Computed values

Task: estimate the r2SCAN+rVV10 result for CaIn2 in P63/mmc (partner: Al(111), face: (1 1 0)).
Answer: r2SCAN+rVV10 work of adhesion W_ad with Al(111) 1.49 J m⁻²

Q: What does r2SCAN+rVV10 give for a film of FeNi3(110) on MgO(100)?
A: The shortest film–substrate distance is 2.15 Å and the interface dipole is 1.54 eV.